First-principles data

aqueous Zr-O scission with H$_{3}$PO$_{4}$ as the etching species (Zr(OH)$_{3}$-OZr(OH)$_{3}$ cluster for ZrO$_{2}$), 3 further explicit waters, etchant at 1 mol/L, an alternative to the lowest path found, a path on which the metal first binds the new group by PBE0-D3(BJ)/SMD//B3LYP-D4 (remark: this method missed its lab check; rough, as a constrained structure stands in for a saddle; the metal has fewer neighbors than in many solids, so may react far more easily than its film; the metal may hold too few waters; ωB97M-V's barriers on metals are below measured ones; forms with a further bridge, which can be much lower, were left out) -> Gibbs energy barrier at 25 °C (largest rise from the reactants or any minimum reached first) 56.8 kJ/mol
breaking of the Si–C bond in Si(CH$_{2}$SiH$_{3}$)$_{2}$(OH)-CH$_{2}$SiH$_{3}$ (model cluster for SiC or SiCO) by aqueous HF, 3 further explicit waters, etchant at 1 mol/L, an alternative to the lowest path found, associative path by ωB97M-V/SMD//B3LYP-D4 (remark: this method missed its lab check) -> Gibbs energy barrier at 25 °C (largest rise from the reactants or any minimum reached first) 163.1 kJ/mol
aqueous cleavage of the Si-H bond of Si(BH3⁻)(SiH3)(OH)-H (a cluster model of silicon with boron) by water, 3 further explicit waters, in pure water, direct path with no adduct by ωB97M-V/C-PCM//B3LYP-D4 (remark: this method missed its lab check) -> Gibbs energy barrier at 25 °C (largest rise from the reactants or any minimum reached first) 152.9 kJ/mol, log10 of the Eyring rate per bond in s⁻¹ (25 °C, in pure water) -14.0
Si–O bond cleavage in Si(OH)$_{2}$F-OSiH$_{3}$ (a cluster model of SiO$_{2}$) by aqueous F⁻ in the presence of NH$_{4}$⁺, 3 further explicit waters, etchant at 1 mol/L, its parts already together, associative path by r²SCAN-D4/SMD//B3LYP-D4 (remark: this method missed its lab check) -> Gibbs energy barrier at 25 °C (largest rise from the reactants or any minimum reached first) 51.4 kJ/mol, log10 of the Eyring rate per bond in s⁻¹ (25 °C, 1 mol/L of preassociated etchant) 3.8
scission of the Si–Si bond in the Si native oxide model cluster SiH(OSiH$_{3}$)$_{2}$-SiH$_{3}$ by aqueous OH⁻, 3 further explicit waters, etchant at 1 mol/L, associative path by PBE0-D3(BJ)/SMD//B3LYP-D4 (remark: this method missed its lab check; rough, as its top isn't a saddle) -> Gibbs energy barrier at 25 °C (largest rise from the reactants or any minimum reached first) 42.2 kJ/mol, log10 of the Eyring rate per bond in s⁻¹ (25 °C, 1 mol/L of etchant) 5.4
the aqueous cleavage of the Si-O bond of Si(OH)3-OSi(OH)3 (a cluster model of SiO2) by water, no further explicit waters, etchant at 1 mol/L, associative path by LC-ωPBE-D3(BJ)/SMD//B3LYP-D4 (remark: this method missed its lab check) -> Gibbs energy barrier at 25 °C (largest rise from the reactants or any minimum reached first) 138.6 kJ/mol, log10 of the Eyring rate per bond in s⁻¹ (25 °C, in pure water) -11.5
H$_{3}$PO$_{4}$-induced Si–Si bond scission in the silicon model cluster SiH(SiH$_{3}$)(OH)–SiH$_{3}$ in the aqueous phase, 3 further explicit waters, etchant at 1 mol/L, direct path with no adduct by PBE0-D3(BJ)/SMD//B3LYP-D4 (remark: this method missed its lab check) -> Gibbs energy barrier at 25 °C (largest rise from the reactants or any minimum reached first) 106.0 kJ/mol, log10 of the Eyring rate per bond in s⁻¹ (25 °C, 1 mol/L of etchant) -5.8
oxidation of the Ge–H bond in the germanium cluster model Ge(GeH$_{3}$)(OH)$_{2}$-H by HO$_{2}$⁻ in water, 3 further explicit waters, etchant at 1 mol/L, multistep oxidation by ωB97M-V/SMD//B3LYP-D4 (remark: this method missed its lab check; probably too high, as this functional overestimates saddles with a long O-O bond; ωB97M-V's barriers for Ge and SiGe are far above those from measured etch rates) -> Gibbs energy barrier at 25 °C (largest rise from the reactants or any minimum reached first) 106.5 kJ/mol, log10 of the Eyring rate per bond in s⁻¹ (25 °C, 1 mol/L of etchant) -5.9, log10 of the second-order Eyring rate constant per bond in L mol⁻¹ s⁻¹ (25 °C, dilute limit) -5.9
aqueous-phase H$_{2}$O$_{2}$ oxidation of the Si-H bond in SiF$_{3}$-H, 3 further explicit waters, etchant at 1 mol/L, multistep oxidation by r²SCAN-D4/SMD//B3LYP-D4 (remark: this method missed its lab check) -> Gibbs energy barrier at 25 °C (largest rise from the reactants or any minimum reached first) 28.4 kJ/mol, log10 of the Eyring rate per bond in s⁻¹ (25 °C, 1 mol/L of etchant) 7.8
Ti–N bond-breaking step in wet etching of surface-oxidized titanium nitride by aqueous H$_{2}$O$_{2}$ (Ti(OH)$_{3}$-NH$_{2}$ cluster, no O–O scission), 3 further explicit waters, etchant at 1 mol/L, a path on which the metal first binds the new group by PBE0-D3(BJ)/SMD//B3LYP-D4 (remark: this method missed its lab check; the metal has fewer neighbors than in many solids, so may react far more easily than its film; the metal may hold too few waters; ωB97M-V's barriers on metals are below measured ones) -> Gibbs energy barrier at 25 °C (largest rise from the reactants or any minimum reached first) 48.2 kJ/mol, log10 of the Eyring rate per bond in s⁻¹ (25 °C, 1 mol/L of etchant) 4.3
F⁻-mediated splitting of GeH(GeH$_{3}$)(SiH$_{3}$)-SiH$_{3}$ (SiGe model cluster) at its Ge–Si bond under aqueous conditions, 3 further explicit waters, etchant at 1 mol/L, an alternative to the lowest path found, direct path with no adduct by PBE0-D3(BJ)/SMD//B3LYP-D4 (remark: this method missed its lab check; rough, as a constrained structure stands in for a saddle; ωB97M-V's barriers for Ge and SiGe are far above those from measured etch rates) -> Gibbs energy barrier at 25 °C (largest rise from the reactants or any minimum reached first) 185.9 kJ/mol
reaction in which HF cleaves the B–O bond of the borosilicate glass model fragment B(OH)F-OSi(OH)$_{3}$ in an aqueous medium, 3 further explicit waters, etchant at 1 mol/L, associative path by ωB97M-V/C-PCM//B3LYP-D4 (remark: this method missed its lab check) -> Gibbs energy barrier at 25 °C (largest rise from the reactants or any minimum reached first, even off the path) 47.5 kJ/mol, log10 of the Eyring rate per bond in s⁻¹ (25 °C, 1 mol/L of etchant) 4.5
aqueous cleavage of the Si-Si bond of SiH(OSiH3)2-SiH3 (a cluster model of silicon's native oxide) by water, 3 further explicit waters, in pure water, an alternative to the lowest path found, associative path by PBE0-D3(BJ)/SMD//B3LYP-D4 (remark: this method missed its lab check) -> Gibbs energy barrier at 25 °C (largest rise from the reactants or any minimum reached first) 99.5 kJ/mol
acid hydrolysis of the Si–N bond in the silicon nitride cluster model Si(NH$_{2}$)$_{3}$-NHSiH$_{3}$ by H$_{3}$O⁺ in aqueous solution, 3 further explicit waters, etchant at 1 mol/L, associative path by PBE0-D3(BJ)/SMD//B3LYP-D4 (remark: this method missed its lab check; probably overstates the barrier, as another protonated group would leave first; another path, with a much lower barrier, may be taken instead; ωB97M-V's Si-N barriers are far below those from measured etch rates) -> Gibbs energy barrier at 25 °C (largest rise from the reactants or any minimum reached first) 58.1 kJ/mol, log10 of the Eyring rate per bond in s⁻¹ (25 °C, 1 mol/L of etchant) 2.6
aqueous Si-O scission with HCl as the etching species (Si(OSiH$_{3}$)$_{2}$(OH)-OSiH$_{3}$ cluster for SiO$_{2}$), 3 further explicit waters, etchant at 1 mol/L, its parts already together, direct path with no adduct by PBE0-D3(BJ)/SMD//B3LYP-D4 (remark: this method missed its lab check) -> Gibbs energy barrier at 25 °C (largest rise from the reactants or any minimum reached first) 95.5 kJ/mol, log10 of the Eyring rate per bond in s⁻¹ (25 °C, 1 mol/L of preassociated etchant) -3.9
the aqueous cleavage of the Si-C bond of Si(NH2)3-CH2SiH3 (a cluster model of SiCN) by HF2⁻, 3 further explicit waters, etchant at 1 mol/L, associative path by PBE0-D3(BJ)/SMD//B3LYP-D4 (remark: this method missed its lab check; probably overstates the barrier, as another protonated group would leave first) -> Gibbs energy barrier at 25 °C (largest rise from the reactants or any minimum reached first, even off the path) 119.8 kJ/mol, log10 of the Eyring rate per bond in s⁻¹ (25 °C, 1 mol/L of etchant) -8.2
Ge-Si bond breaking by OH⁻(aq) in SiGe modeled as a GeH(OH)$_{2}$-SiH$_{3}$ cluster, 3 further explicit waters, etchant at 1 mol/L, associative path by LC-ωPBE-D3(BJ)/SMD//B3LYP-D4 (remark: this method missed its lab check; ωB97M-V's barriers for Ge and SiGe are far above those from measured etch rates) -> Gibbs energy barrier at 25 °C (largest rise from the reactants or any minimum reached first) 97.9 kJ/mol, log10 of the Eyring rate per bond in s⁻¹ (25 °C, 1 mol/L of etchant) -4.4
cleavage of the Si–O bond in the Sn silicate model cluster Si(OH)$_{3}$-OSn(OH)$_{3}$ by aqueous OH⁻, 3 further explicit waters, etchant at 1 mol/L, associative path by LC-ωPBE-D3(BJ)/SMD//B3LYP-D4 (remark: this method missed its lab check; the metal has fewer neighbors than in many solids, so may react far more easily than its film; the metal may hold too few waters; forms with a further bridge, which can be much lower, were left out) -> Gibbs energy barrier at 25 °C (largest rise from the reactants or any minimum reached first) 92.0 kJ/mol, log10 of the Eyring rate per bond in s⁻¹ (25 °C, 1 mol/L of etchant) -3.3
rupture of the Si–N linkage of Si(NH$_{2}$)F$_{2}$–NH$_{2}$ (a molecular model of silicon nitride) on reaction with the F⁻ ion in water, 3 further explicit waters, etchant at 1 mol/L, an alternative to the lowest path found, associative path by LC-ωPBE-D3(BJ)/SMD//B3LYP-D4 (remark: this method missed its lab check; ωB97M-V's Si-N barriers are far below those from measured etch rates) -> Gibbs energy barrier at 25 °C (largest rise from the reactants or any minimum reached first) 50.6 kJ/mol
wet-etch reaction in which aqueous F⁻ breaks the Si-Si bond of silicon modeled as a Si(OH)$_{3}$-SiH$_{3}$ cluster, 1 further explicit water, etchant at 1 mol/L, associative path by PBE0-D3(BJ)/SMD//B3LYP-D4 (remark: this method missed its lab check; with so few waters the separated reactants lie too high, so the etchant seems too reactive) -> Gibbs energy barrier at 25 °C (largest rise from the reactants or any minimum reached first) 27.8 kJ/mol, log10 of the Eyring rate per bond in s⁻¹ (25 °C, 1 mol/L of etchant) 7.9
Ge–Si bond cleavage in GeH$_{2}$(SiH$_{3}$)-SiH$_{3}$ (a cluster model of SiGe) by aqueous F⁻ in the presence of NH$_{4}$⁺, 3 further explicit waters, etchant at 1 mol/L, its parts already together, direct path with no adduct by PBE0-D3(BJ)/SMD//B3LYP-D4 (remark: this method missed its lab check; ωB97M-V's barriers for Ge and SiGe are far above those from measured etch rates) -> Gibbs energy barrier at 25 °C (largest rise from the reactants or any minimum reached first) 175.8 kJ/mol, log10 of the Eyring rate per bond in s⁻¹ (25 °C, 1 mol/L of preassociated etchant) -18.0
the aqueous cleavage of the Si-O bond of SiF3-OSi(OH)3 (a cluster model of SiO2) by NH2OH (by its O), 3 further explicit waters, etchant at 1 mol/L, an alternative to the lowest path found, associative path by r²SCAN-D4/SMD//B3LYP-D4 (remark: this method missed its lab check) -> Gibbs energy barrier at 25 °C (largest rise from the reactants or any minimum reached first) 51.3 kJ/mol
aqueous hydrolysis of the Si-N bond of Si(NHSiH$_{3}$)$_{2}$F-NHSiH$_{3}$ (Si3N4 cluster model) assisted by ethylenediamine (EDA), 3 further explicit waters, etchant at 1 mol/L, a second alternative to the lowest path found, associative path by ωB97M-V/C-PCM//B3LYP-D4 (remark: this method missed its lab check; ωB97M-V's Si-N barriers are far below those from measured etch rates) -> Gibbs energy barrier at 25 °C (largest rise from the reactants or any minimum reached first) 49.6 kJ/mol
aqueous cleavage of the Si-O bond of SiF3-OAs(OH)2 (a cluster model of arsenic-doped oxide) by acid hydrolysis with H3O⁺, 3 further explicit waters, etchant at 1 mol/L, associative path by r²SCAN-D4/SMD//B3LYP-D4 (remark: this method missed its lab check; probably too high, as the hydronium must stay beside the bond) -> Gibbs energy barrier at 25 °C (largest rise from the reactants or any minimum reached first) 47.7 kJ/mol, log10 of the Eyring rate per bond in s⁻¹ (25 °C, 1 mol/L of etchant) 4.4